Q: What does r2SCAN ΔSCF on r2SCAN+rVV10 geometries give for a C atom (in C2H8NSi; bonded to 2 H, N and C) of the adsorbed product of the step O-SiH2(NEt2)* → O-SiH2(NHEt)* + CH2=CH2 (earlier: SiH2(NEt2)2 binds at O-H and loses NEt2 as HNEt2) on amorphous SiO2 surface at a coverage of 4.1 OH per nm² (adsorbed at an areal density of 0.69/nm²) (remark: not checked against measurements; one small patch, and a learned potential made the glass; the surface is metastable, as it has a lower form; the product may have lower forms)?
A: The core-level C 1s binding-energy shift (relative to C bonded to 2 H, N and C in gaseous SiH2(NEt2)2) is 0.38 eV, the initial-state part of the C 1s shift (relative to C bonded to 2 H, N and C in gaseous SiH2(NEt2)2) is 0.89 eV and the final-state (screening) part of the C 1s shift (relative to C bonded to 2 H, N and C in gaseous SiH2(NEt2)2) is -0.51 eV.

Q: What does HSE06 ΔSCF on r2SCAN+rVV10 geometries give for a C atom (bonded to H and 2 C; one of 5 alike) of intact adsorbed aniline on clean m-HfO2(001) (adsorbed at an areal density of 0.95/nm²) (remark: not checked against measurements; the surface is metastable, as it has a lower form)?
A: The core-level C 1s binding-energy shift (relative to C bonded to H and 2 C in gaseous aniline, a mean over 5 such atoms) is 0.42 eV.